compound, symmetry, system, functional, result
SnLuSbO6, #149, -, DFT-r2SCAN, ⟨q_Bader⟩(Lu) 2.32 e; ⟨q_Bader⟩(Sn) 2.57 e; ⟨q_Bader⟩(Sb) 3.06 e; ⟨q_Bader⟩(O) -1.32 e
Sn4InAu3Sr2, #115, -, DFT-r2SCAN, N(E_F) with SOC 0.21 per eV per atom
CuIr2, #164, -, DFT-r2SCAN, ⟨q_Bader⟩(Ir) -0.13 e; ⟨q_Bader⟩(Cu) 0.27 e
Lu2TiO5, Pnma, -, DFT-r2SCAN, electron DOS effective mass 5.1 mₑ; N_c at 300 K 2.9e+20 cm⁻³; CB1–CB2 separation 0.00 eV; effective hole mass 2.3 mₑ; density of states effective mass of holes 5.9 mₑ; effective density of states in the valence band at 300 K 3.6e+20 cm⁻³
CaSr2P2, #72, -, r²SCAN+rVV10, ⟨q_Bader⟩(Sr) 1.42 e; ⟨q_Bader⟩(Ca) 1.33 e; ⟨q_Bader⟩(P) -2.09 e
ZnDyCsS3, #63, -, r²SCAN+rVV10, V/N 26.6 Å^3/atom
PdRuMo2, #139, Ru-99 Moessbauer spectrometry, DFT-r2SCAN, δ(Ru) relative to metallic Ru 0.01 mm/s; Ru Mössbauer quadrupole coupling constant e²qQ 0.01 mm/s; main component V_zz of the EFG tensor at Ru 0.094 ×10²¹ V/m²; η of the EFG at Ru 0.00
Sn2PdY, #129, -, DFT-r2SCAN, shortest Pd–Sn bond length 2.64 Å; shortest Y–Sn bond length 3.02 Å
HfFeTl2O6, #146, -, r²SCAN+U, ⟨q_Bader⟩(Tl) 1.37 e; ⟨q_Bader⟩(Fe) 1.94 e; ⟨q_Bader⟩(Hf) 2.70 e; ⟨q_Bader⟩(O) -1.23 e
MgNb3S6, P6322, -, DFT-r2SCAN, S quadrupolar coupling constant C_Q (absolute value) 4.05 MHz; highest nuclear quadrupole resonance frequency of sulfur 2.24 MHz
Ca8MgGa2, Immm, -, DFT-r2SCAN, Ga 4s orbital occupancy per atom 1.7; barycentre of the filled part of the Ga 4s band referenced to the Fermi energy -5.71 eV; Ga 4p orbital occupancy per atom 3.8; barycentre of the filled part of the Ga 4p band referenced to the Fermi energy -1.18 eV
Nd5Tl3, I4/mcm, -, DFT-r2SCAN, smallest neodymium–neodymium separation d_min 3.15 Å; smallest thallium–thallium separation d_min 3.15 Å; shortest Nd–Tl bond length 3.25 Å
Hf3Zr, P63/mmc, -, DFT-r2SCAN, partial DOS of Hf 5d states at E_F per eV and Hf atom 0.56; partial DOS of Zr 4d states at E_F per eV and Zr atom 0.56
IrFeZnO6, #163, -, r²SCAN+U, effective mass of conduction electrons within the a–b plane 2.6 mₑ; electron effective mass along the c axis 3.4 mₑ
Tb4Fe3B6, C2/m, -, DFT-r2SCAN, (ρλ)_max (worst transport axis) 68.4 ×10⁻¹⁶ Ω m²
Y3CaSi8, #115, -, DFT-r2SCAN, partial DOS of Ca 3d states at E_F per eV and Ca atom 0.26; partial DOS of Y 4d states at E_F per eV and Y atom 0.46; partial DOS of Si 3p states at E_F per eV and Si atom 0.19